r2SCAN+D3(BJ) gives a neutral vacancy on the Si sublattice (next to 5 Hf, 1 Mo and 3 Ta) in MoTaHf2Si2 (#31) (24-atom cell) a DOS within ~0.4 eV of E_F of 0.428 states/eV per atom.

N12 predicts that Cu3AgLa2 (#69) has a DOS within ~0.4 eV of E_F of 0.818 states/eV per atom.